DFT results

- monoclinic Sn₅PbC₂Ge₄ in C2: PET-OMAD-S (machine-learned potential) volume 24.3 Å³ per atom
- cubic Ti₃InN₄ in Pm3̄m, O_{N} defect (next to 6 Ti), site fraction 1/16: DFT-PBEsol density of states within about 0.4 eV of the Fermi level 0.390 states/eV per atom
- Fe2CoAu in Pmmm, (110) surface, 6.5 Å film: DFT (LDA) (remark: doubtful) spin polarisation near the Fermi level -65.14 %
- monoclinic ordered Al₀.₅Ga₀.₅As(010) surface in Cm, d_slab = 11.9 Å: HSE06@PBE calculated band gap 1.97 eV